{"compound": "decomposition of Mo(PF3)6* to Mo(PF3)5* + PF3* on t-MoSi2(112) with Si termination and a precoverage of 1.2 N(CH3)2/nm²", "system": "surface cell area 1.65 nm²", "method": "harmonic transition-state theory on rev-vdW-DF2", "remark": "this method missed its lab check on clean surfaces' barriers; may be too fast, as any rise to the separated fragments isn't counted", "log10 of the forward rate constant in s⁻¹ (200 °C)": -0.5, "log10 of the forward rate constant in s⁻¹ (300 °C)": 1.9, "log10 of the forward rate constant in s⁻¹ (400 °C)": 3.6, "log10 of the reaction probability per collision from the gas (300 °C, if the layer doesn't block it)": -11.2}
{"compound": "dissociation of adsorbed SiH3CH3 into adsorbed SiH2CH3 and H on Co/Si-terminated CoSi(100) at a preadsorbed Si coverage of 13.7 nm⁻²", "system": "surface cell area 1.17 nm²", "method": "harmonic transition-state theory on r2SCAN+rVV10//rev-vdW-DF2", "remark": "the same calculation in rev-vdW-DF2 missed its lab check on clean surfaces' barriers; the slab's lower magnetic state isn't used", "log10 of the forward rate constant in s⁻¹ (200 °C)": 5.8, "log10 of the forward rate constant in s⁻¹ (300 °C)": 6.8, "log10 of the forward rate constant in s⁻¹ (400 °C)": 7.5, "log10 of the backward rate constant in s⁻¹ (300 °C, per site at unit coverages)": -1.4, "log10 of the reaction probability per collision from the gas (300 °C)": -5.2}
{"compound": "the reaction SiH3CH3* → CH3* + SiH3* on Si-terminated tetragonal WSi2(112) precovered with 12.9 O per nm²", "system": "1.24 nm² cell", "method": "harmonic transition-state theory on r2SCAN+rVV10//rev-vdW-DF2", "remark": "the same calculation in rev-vdW-DF2 missed its lab check on clean surfaces' barriers; the surface itself rearranges; the layer rearranges into a higher form than its reference, and a lower one may exist; may include a further rebuilding of the surface", "log10 of the forward rate constant in s⁻¹ (200 °C)": -24.3, "log10 of the forward rate constant in s⁻¹ (300 °C)": -18.0, "log10 of the forward rate constant in s⁻¹ (400 °C)": -13.6, "log10 of the backward rate constant in s⁻¹ (300 °C, per site at unit coverages)": -15.9, "log10 of the reaction probability per collision from the gas (300 °C, if the layer doesn't block it)": -28.6}
{"compound": "the reaction Al(iPr-amd)(C2H5)* → Al(iPr-amd)* + C2H5* on Al-terminated NiAl(100)", "system": "iPr-amd: N,N'-diisopropylacetamidinate", "method": "harmonic transition-state theory on rev-vdW-DF2", "remark": "this method missed its lab check on barriers; the barrier may be far too high, as the top wasn't joined to the reactant; no saddle, as the path falls straight to the products", "log10 of the forward rate constant in s⁻¹ (200 °C)": 3.4, "log10 of the forward rate constant in s⁻¹ (300 °C)": 5.5, "log10 of the forward rate constant in s⁻¹ (400 °C)": 6.9, "log10 of the backward rate constant in s⁻¹ (300 °C, per site at unit coverages)": 4.0}